| compound | space group | case | functional | remark | result |
|---|---|---|---|---|---|
| LaY2Ni4Zn2 | C2/m | - | HSE12s | - | density of states within about 0.4 eV of the Fermi level 0.519 states/eV per atom |
| Mg2Sc3Pd4 | - | (0001) film, about 9 Å thick (on the ordered crystal's own axes) | HSE06 | - | work function 2.87 eV |
| La2Zn2In | P4/mbm | (100) surface, 14.4 Å film | r2SCAN | - | surface energy 0.97 J/m² |
| Fe₃Al₂Ge (iron aluminum germanide) | P6₃/mmc, hexagonal | (10-10) slab, 8.4 Å film | PBEsol | - | density of states within about 0.2 eV of the Fermi level 0.829 states/eV per atom; spin polarisation near the Fermi level -44.99 %; largest spin moment on one atom 2.159 μB |
| ordered Cs₀.₇₅Na₀.₂₅Te(010) surface | Immm, orthorhombic | 12.9 Å film | r2SCAN+D3(BJ) | - | electron affinity 2.81 eV |
| TaSn3S2Se6 | P3m1 | neutral Se-on-Sn antisite (site 3 of 3), 48-atom cell, from the pure elements | r2SCAN+D3(BJ) | - | formation energy 2.21 eV |
| ordered NiSe₁.₅S₀.₅ | - | Ni_Se⁰ center (site 3 of 3) in a sheet, 36-atom cell, from the pure elements | PBEsol | - | formation energy 1.60 eV |
| intermetallic CaNi₂Zn₃ | P6/mmm, hexagonal | Fe_Ni center, 1 in 12 | N12 | doubtful | density of states within about 0.4 eV of the Fermi level 0.497 states/eV per atom |
| Ca2ZnSn | P4/mmm | neutral Ca-on-Sn antisite, 32-atom cell, from the pure elements | vdW-DF2 | doubtful: it includes the strain energy of another functional's geometry | formation energy 1.65 eV |
| Nb₃CrAl₂C₂ (niobium chromium aluminum carbide) | P3m1, trigonal | (11-20) slab, 6.1 Å film | PBEsol | - | net magnetic moment 0.14 μB per atom |
| Ba₆PdN (barium palladium nitride) | R-3, rhombohedral | C_N center, 1 in 4 | HSEsol | - | density of states within about 0.4 eV of the Fermi level 0.802 states/eV per atom |
| ScCo4Sn2Ge4 | I-42m | - | PET-OMat-S (machine-learned potential) | - | lowest optical phonon at the zone centre (negative if imaginary) 55.83 cm⁻¹ |